DFT results

Q: What does HSE06-D3(BJ)//r²SCAN+rVV10 give for the reaction Si(nBu)(OH)3 → C4H11O3Si* + H* (by O-H scission, opening one of the surface's Si-O bonds; Si(nBu)(OH)3 = butyltrihydroxysilane) on model SiOCH: methylated a-SiO2, 2.8 Si-CH3 nm⁻², 1.4 OH nm⁻² (1.45 nm² surface unit cell) (remark: r2SCAN+rVV10 missed its lab check on barriers; one patch of a glass that a learned potential made; the slab may have a lower form)?
A: The barrier height measured from the adsorbed state is 0.88 eV and the energy of the transition state with respect to the separated reactants is -0.36 eV.

Q: What does rev-vdW-DF2//r²SCAN+rVV10 give for the reaction O-H* + SiH2Cl2 → O-SiH2Cl* + HCl (first ligand exchange) on Si(100)-(2×1), with one OH and one H on each dimer, and every OH on the same side of the row (1.18 nm² cell) (remark: r2SCAN+rVV10 missed its lab check on barriers)?
A: The intrinsic activation energy (adsorbed state to transition state) is 0.44 eV, the barrier height measured from the separated reactants is -0.05 eV, the E_a,rev (from adsorbed products) is 0.58 eV and the overall activation energy (maximum energy increase from any state to any later state, including desorption) is 0.44 eV.

Task: estimate the rev-vdW-DF2//r²SCAN+rVV10 result for the reaction FC6H4NH2 → C6H5FN* + H* (by N-H scission, opening one of the surface's Si-N bonds) on amorphous Si3N4 with surface densities of 4.3 NH2 and 4.3 NH per nm² (1.16 nm² surface unit cell) (remark: r2SCAN+rVV10 missed its lab check on barriers; a lower path may exist; its edge-sharing tetrahedra may be unusually reactive; one patch of a glass that a learned potential made; the adsorbed and transition states count from slightly different forms of the surface; the slab has a lower form).
Answer: barrier height measured from the adsorbed state 1.53 eV

Q: What does HSE06-D3(BJ)//r²SCAN+rVV10 give for the reaction H* + H* → H2(g) (recombinative desorption) at the two atoms of one dimer (Ge-H and Ge-H) on Cl-terminated Si(001)-(2×1) except at the reaction site (surface cell area 2.36 nm²) (remark: r2SCAN+rVV10 missed its lab check on barriers)?
A: The barrier height is 2.29 eV and the activation energy of the reverse reaction starting from the adsorbed products is 0.90 eV.